Calculated properties

| compound | case | functional | remark | pre-reaction coadsorption energy of both molecules, negative when bound [eV] | overall reaction energy, separated reactants to separated products [eV] | reaction energy to the adsorbed products, referenced to the separated reactants, excluding desorption [eV] | product desorption energy [eV] |
|---|---|---|---|---|---|---|---|
| hydroxylated low-cristobalite SiO₂(101) with 4.9 non-geminal silanols per nm² | etch step (*CH2)2(*O)SiF + HF(g) + HF(g) → (*CH2)(*O)SiF2 + *CH3 + HF(g) (HF breaking the Si-C back bond, with a second HF as the proton's relay; CH2 in place of two of the site's O neighbours), in-plane supercell area: 1.63 nm2 | RPBE//r²SCAN+rVV10 | not checked against measurements | -0.65 | -0.26 | -0.41 | 0.15 |